Computed values

Task: estimate the r2SCAN+rVV10 result for C30H28S2 (P-1).
Answer: C–H nearest-neighbor distance 1.08 Å, C–C nearest-neighbor distance 1.21 Å and C–S nearest-neighbor distance 1.72 Å